crystal	symmetry	theory	volume-normalized absorption cross section of a small nanosphere in water (400–700 nm) [μm²/μm³]	volume-normalized absorption cross section of a small nanosphere in water (700–1350 nm) [μm²/μm³]
IrRh4Nb5	P4/mmm	r²SCAN	9.4	5.2
Bi2GaBa	P4/mmm	r2SCAN+rVV10	16	3.2
RuKP	P4/nmm	r2SCAN+rVV10	19	11
Zr4C3N	Pm-3m	r²SCAN	14	11
SrPtGe	P-6m2	r²SCAN	28	7.3
PdAgTe	P4/nmm	r²SCAN	9.6	18
Cu5Pd6Te	Immm	r²SCAN	20	4.4
Ag4Mg3	I4/mmm	r²SCAN	16	1.9
MgAgAl	Amm2	r²SCAN	9.7	2.5
PtEuH6	R-3m	r²SCAN	2.4	4.5
ZnPtIrV	P4mm	r²SCAN	11	3.3
Au2RhMg3	P4/mmm	r²SCAN	18	2.6
In3Cu8Mg	R3m	r²SCAN	13	4.9
Sc4Ru2PtIn	R-3m	r²SCAN	17	6.1
Ni4Fe5	I4/mmm	r²SCAN	13	4.5
LaCo2P2	P4/nmm	r²SCAN	16	8.1